formula, space group, system, method, remark, result
ZnSnN2, "P-6m2, No. 187", -, PBE+D3(BJ), -, density of states within about 0.2 eV of the Fermi level 0.262 states/eV per atom; mean Fermi velocity 2.862 10⁵ m/s
C15 Laves phase BaPd2, -, on the lattice of BaRh2, LDA, doubtful, density of states within about 0.2 eV of the Fermi level 0.193 states/eV per atom
α-Sc, -, -, r2SCAN+rVV10, -, density of states within about 0.2 eV of the Fermi level 1.910 states/eV per atom; mean Fermi velocity 2.403 10⁵ m/s
Ag2CuSn, "Pmm2, No. 25", +2% biaxial strain in the (010) plane, PBE, -, "density of states within about 0.2 eV of the Fermi level 0.288 states/eV per atom; mean in-plane stress, positive in tension 2.310 GPa"